1. aqueous [TiF(OH)3(H2O)2]⁻ ion, distorted octahedral, S = 1/2: B3LYP-D4/C-PCM with no outer waters bond length from Ti to F 1.931 Å, shortest bond length from Ti to hydroxide 1.965 Å, longest bond length from Ti to hydroxide 1.983 Å, bond length from Ti to water 2.375 Å